DFT-PBEsol gives rhombohedral Tl2NbIO6 (R3m) a volume of 15 Å³/atom.
DFT-PBEsol gives monoclinic BeCu2BrCl3 (Cm) a volume of 20 Å³/atom.
DFT-HSE06 predicts that tetragonal CaMnRhP2 (I-4m2) (-1% [100] uniaxial strain) has a volume of 15 Å³/atom.
GFN1-xTB (tight binding) gives rhombohedral GaIn4As3P2 (R3m) (P = 2 GPa) a volume of 25 Å³/atom.